CdZn4Se4Te (space group R3m), +1.6% biaxial strain in the (11-20) plane | DFT (PBEsol) | volume: 24.9 Å³/atom